Simulation summary

compound & space group & system & method & result \\
\hline
monoclinic Cu7Pt5 & No. 8 & +3% (001) biaxial strain, out-of-plane dimension fixed & DFT-r2SCAN & DOS near E_F (about ±0.4 eV) 0.634 states/eV per atom; average in-plane normal stress (+ tensile, − compressive) 10.67 GPa \\
orthorhombic CoTaTe5 & No. 63 & - & optB88-vdW & DOS near E_F (about ±0.4 eV) 0.570 states/eV per atom \\
Cu3AsTe4 & Pmn21 & - & DFT-PBEsol & DOS near E_F (about ±0.4 eV) 0.436 states/eV per atom \\
Si3C2Sn & P3m1 & - & DFT (LDA) & DOS near E_F (about ±0.4 eV) 0.130 states/eV per atom \\
trigonal As6BGa2Sb3 & No. 156 & - & HSE06+D3(BJ) & DOS near E_F (about ±0.4 eV) 0.215 states/eV per atom \\
trigonal CdLi9Mg2O3 & No. 164 & - & vdW-DF-cx & DOS near E_F (about ±0.4 eV) 0.395 states/eV per atom \\
tetragonal BaO6SrTaZr & No. 129 & - & GAM & DOS near E_F (about ±0.4 eV) 0.207 states/eV per atom \\
rhombohedral As3Ge4In4S4Sb & No. 160 & - & DFT-PBEsol & DOS near E_F (about ±0.4 eV) 0.059 states/eV per atom \\